First-principles data

compound; space group; functional; shear modulus [GPa]; Young's modulus [GPa]
ordered Hf0.125Zr0.875; P-6m2, hexagonal; r²SCAN; 44; 114
Al4As3N; P-43m, cubic; r²SCAN; 56; 140
Hg3CaTe4; P-43m, cubic; r²SCAN+rVV10; 7; 18
CuRhHf4; P4/mmm, tetragonal; r²SCAN+rVV10; 63; 165
Rh3Li2B2; Pbam, orthorhombic; r²SCAN; 87; 223
SnGa8Pd16Zr7; Fm-3m, cubic; PBEsol; 11; 32
palmierite-type V2Ba3O8; -; r²SCAN+rVV10; 38; 99
Ti4TaIr; P4/mmm; r²SCAN; 61; 161
ReC4O4Cl; P21/c; r²SCAN+rVV10; 8; 21
Ni7Si; Fm-3m, cubic; r²SCAN; 104; 271
ZnAu3Ac2; Fmmm, orthorhombic; r²SCAN; 20; 55
Al15CoGe16O48; P312, trigonal; r²SCAN; 77; 196
In32PtAs7P24; Cmm2, orthorhombic; r²SCAN+rVV10; 29; 75
Ga6Sr4O12Se; I-43m, cubic; r²SCAN; 20; 56
Sr3Ni2O6; I4/mmm; r²SCAN; 66; 168
Co3USi2; C2/m, monoclinic; r²SCAN+rVV10; 96; 243
Rh3CaSi2; P6/mmm, hexagonal; r²SCAN; 90; 230
Zn6Ag12Mg; R-3, rhombohedral; r²SCAN; 25; 69
VHfGe; I4/mmm, tetragonal; PBEsol; 78; 203
ordered NaI0.5Cl0.5; R-3m, rhombohedral; r²SCAN+rVV10; 14; 34
Cu2SeCl; I-42d, tetragonal; r²SCAN; 11; 31
Cu15Ni; P-6m2, hexagonal; r²SCAN; 54; 145
Te2SeO7; Pmn21, orthorhombic; r²SCAN+rVV10; 20; 51
Ni6Zn2B; Fm-3m; r²SCAN+rVV10; 66; 180